Simulation summary

| compound | symmetry | case | method | remark | result |
|---|---|---|---|---|---|
| beta-Ga$_{2}$O$_{3}$ | C2/m | N$_\text{O}$-V$_\text{Ga}$ associate, Ga site: 4-fold O coordination, mean distance 1.84 Å, O site: 3-fold Ga coordination, mean distance 1.87 Å, net moment 2 μB (q = 0) and 1 μB (q = -1) | DD-r2SCAN | one charge is never the lowest (negative U); the host also self-traps holes; such values missed their lab check | emission bandwidth at 0 K for hole capture by a center of charge -1 0.55 eV |
| diamond cubic Si | - | Pt$_\text{Si}$-Sb$_\text{Si}$ associate, net magnetization 0 μB (q = +1), 1 μB (q = 0) | DD-r2SCAN | such values missed their lab check | emission bandwidth at 0 K for electron capture by a center of charge +1 0.11 eV; emission bandwidth at 0 K for hole capture by a center of charge 0 0.11 eV |
| beta-SiC | - | Rh$_\text{Si}$ defect, net magnetization 0 μB (q = +1), 1 μB (q = 0) | DFT-r2SCAN | such values missed their lab check | emission bandwidth at 0 K for hole capture by a center of charge 0 0.34 eV |
| sapphire (Al$_{2}$O$_{3}$) | - | C$_\text{O}$ defect, net magnetization 0 μB (q = +2), 1 μB (q = +1) | HISS | it has rearranged away from the named sites; a lower electronic state was found; one charge is never the lowest (negative U); such values missed their lab check | emission bandwidth at 0 K for hole capture by a center of charge +1 0.65 eV |
| monoclinic HfO$_{2}$ | - | Sn$_\text{Hf}$-Li$_\text{i}$ associate, net magnetization 0 μB (q = +1), 1 μB (q = 0) | DFT-HSE06 | one charge is never the lowest (negative U); the host also self-traps holes; such values missed their lab check | emission bandwidth at 0 K for hole capture by a center of charge 0 0.60 eV |
| wurtzite AlN | P63mc | vacancy of Al next to a vacancy of N, net spin 0 μB at charge 0 and 1 μB at charge -1 | DD-r2SCAN | a lower electronic state was found; such values missed their lab check | emission bandwidth at 0 K for electron capture by a center of charge 0 0.56 eV; emission bandwidth at 0 K for hole capture by a center of charge -1 0.51 eV |
| C | Fd-3m | As on C's site next to a vacancy of C, net spin 1 μB at charge 0 and 0 μB at charge -1 | HISS | such values missed their lab check | emission bandwidth at 0 K for electron capture by a center of charge 0 0.25 eV |
| m-ZrO$_{2}$ | - | Pd$_\text{Zr}$ defect, net magnetization 1 μB (q = +1), 0 μB (q = 0) | DD-r2SCAN | the same atoms are lower as another defect; such values missed their lab check | emission bandwidth at 0 K for electron capture by a center of charge +1 0.51 eV |
| zincblende GaAs | - | Sb$_\text{Ga}$ defect, net magnetization 1 μB (q = +1), 0 μB (q = 0) | DFT-HSE06 | such values missed their lab check | emission bandwidth at 0 K for hole capture by a center of charge 0 0.11 eV |
| hexagonal La2O3 | P-3m1 | C on La's site, net spin 1 μB at charge -2 and 2 μB at charge -3, in a metastable form at charge -3 | DFT-HSE06 | it has rearranged away from the named sites; one charge is never the lowest (negative U); the same atoms are lower as another defect; the host also self-traps holes; such values missed their lab check | emission bandwidth at 0 K for hole capture by a center of charge -3 0.44 eV |
| beta-Si3N4 | P63/m | Ti on Si's site next to a vacancy of N, on the N site with 3 Si neighbours at a mean 1.74 Å, net spin 1 μB at charge -2 and 2 μB at charge -3 | HISS | the spin is unsure; such values missed their lab check | emission bandwidth at 0 K for hole capture by a center of charge -3 0.55 eV |
| B4 ZnO | - | Cu$_\text{Zn}$-V$_\text{O}$ associate, net magnetization 1 μB (q = +2), 0 μB (q = +1) | DD-r2SCAN | such values missed their lab check | emission bandwidth at 0 K for hole capture by a center of charge +1 0.45 eV |
| InGaZnO$_{4}$ | P2/m | W$_\text{In}$-O$_\text{i}$ associate, cation-ordered structure, In site coordinated by 6 O, average distance 2.19 Å, total magnetic moment 0 μB for q = +1 and 1 μB for q = 0, metastable configuration for q = +1 | HISS | such values missed their lab check | emission bandwidth at 0 K for hole capture by a center of charge 0 0.49 eV |
| HfZrO4 | Pc | Cr on Hf's site, net spin 1 μB at charge +1 and 2 μB at charge 0 | DD-r2SCAN | such values missed their lab check | emission bandwidth at 0 K for electron capture by a center of charge +1 0.56 eV |
| rutile TiO$_{2}$ | - | Re$_\text{Ti}$ defect, net magnetization 0 μB (q = +3), 1 μB (q = +2) | HISS | depends on the cell's size; such values missed their lab check | emission bandwidth at 0 K for electron capture by a center of charge +3 0.56 eV |
| cubic GaP | - | Re$_\text{Ga}$ defect, net magnetization 1 μB (q = +1), 0 μB (q = 0) | DD-r2SCAN | such values missed their lab check | emission bandwidth at 0 K for electron capture by a center of charge +1 0.13 eV; emission bandwidth at 0 K for hole capture by a center of charge 0 0.12 eV |
| zincblende SiGe | - | Ga$_\text{Si}$-H$_\text{i}$ associate, ordered alloy, total magnetic moment 1 μB for q = -1 and 0 μB for q = -2, metastable configuration for q = -1 | DD-r2SCAN | one charge is never the lowest (negative U); the pair isn't bound at some charges; depends on the cell's size; such values missed their lab check | emission bandwidth at 0 K for electron capture by a center of charge -1 0.11 eV; emission bandwidth at 0 K for hole capture by a center of charge -2 0.09 eV |